[N12-SX] ZnMgPtSb (F-43m): computed band-gap energy = 0.00 eV
[LDA] BaIr2B2 (Fddd): electronic density of states near the Fermi level (within about 0.2 eV) = 0.220 states/eV per atom
[LDA] Rb2NaP (P63/mmc): Hill shear modulus = 11.18 GPa, Young's modulus E in the Hill approximation = 28.05 GPa, elastic stiffness coefficient c11 = 37.58 GPa, elastic stiffness coefficient c12 = 13.58 GPa, elastic stiffness coefficient c13 = 11.33 GPa
[PBEsol+DMFT] Ti2InN (R-3m): largest long-lived d-shell local moment in the paramagnetic state = 0.136 μ_B, instantaneous d-shell moment (maximum over sites) = 1.562 μ_B, quasiparticle mass renormalization = 1.235
[LDA] Nb3Rh (Pm-3n), +1.5% biaxial strain in the (001) plane: electronic density of states near the Fermi level (within about 0.2 eV) = 0.810 states/eV per atom, energy difference ΔE with respect to the unstrained lattice = 10.72 meV atom⁻¹, avg. in-plane stress (+ = tension) = 6.724 GPa
[N12] MgTlBiCl6 (P312), (11-20) in-plane biaxial strain of +2.4%, no out-of-plane cell relaxation: computed band-gap energy = 3.75 eV
[MGGAC] KMg4P3 (P4/mmm): CBM effective mass = 0.42 mₑ
[GGA-PBEsol] Fe2InB2 (Cmmm) (remark: not the ground state; without LO-TO splitting): highest Γ-point phonon frequency = 906 cm⁻¹
[HSE] cubic TaC, (110) plane strained biaxially by -1.5%: electronic density of states near the Fermi level (within about 0.2 eV) = 0.252 states/eV per atom, avg. Fermi velocity v_F = 11.74 10⁵ m/s, energy difference ΔE with respect to the unstrained lattice = 11.23 meV atom⁻¹, avg. in-plane stress (+ = tension) = -11.56 GPa
[evGW0@r²SCAN] Li2ScTlS2Se2 (P1), ε_[010] = -1.5%, uniaxial: computed smallest direct gap = 3.529 eV
[LDA] MnGa (P2_13): magnetic moment per atom = 1.48 μB per atom
[HSEsol] NiCuSb2 (P-3m1), (11-20) plane strained biaxially by -2%: electronic density of states near the Fermi level (within about 0.2 eV) = 0.268 states/eV per atom, avg. Fermi velocity v_F = 9.537 10⁵ m/s, energy difference ΔE with respect to the unstrained lattice = 8.432 meV atom⁻¹, avg. in-plane stress (+ = tension) = -3.881 GPa